DFT (LDA) predicts that Ca₂TeCl₂ (11-20) (P-3m1, #164) (film thickness 9.0 Å) has an electron affinity χ of 2.4 eV.
DFT-r2SCAN gives CsLiTeCl₆ (11-20) (P312, #149) (film thickness 9.9 Å) an electron affinity χ of 4.9 eV.
rVV10 predicts that an isolated sheet of Mo₃S₂Se₄ (Cm, #8) (1L) (remark: doubtful) has an electron affinity χ of 3.9 eV.
DFT-HSE06 predicts that the (100) surface of Sr2CoPtO6 (I4/m) (5.2 Å film) (remark: doubtful) has an electron affinity χ of 5.2 eV.